DFT results

1. zinc blende AlSb, Al-site Zn (Zn_Al), chemical potentials referenced to the elemental phases: r²SCAN+rVV10 with HSE06 band edges (remark: not checked against measurements) formation energy with Fermi level in mid gap 0.30 eV, most stable charge with Fermi level in mid gap -1 e
2. ScAl7N8 (space group Cm), Be on Al's site, an ordered alloy, on the 2a site with 4 N neighbours at a mean 1.91 Å, with the pure elements as reservoirs: rev-vdW-DF2 with HSE06 band edges (remark: not checked against measurements) formation energy with Fermi level in mid gap 1.72 eV, most stable charge with Fermi level in mid gap -1 e
3. argutite (GeO₂), O-site As (As_O), chemical potentials referenced to the elemental phases: r²SCAN with HSE06 band edges (remark: an unsure finite-size correction; not checked against measurements) formation energy with Fermi level in mid gap 7.03 eV, most stable charge with Fermi level in mid gap 3 e
4. Cu2O (space group Pn-3m), As on O's site, with the pure elements as reservoirs: r²SCAN with HSE06 band edges (remark: not converged with the cell's size; not checked against measurements) formation energy with Fermi level in mid gap 3.13 eV, most stable charge with Fermi level in mid gap 0.00 e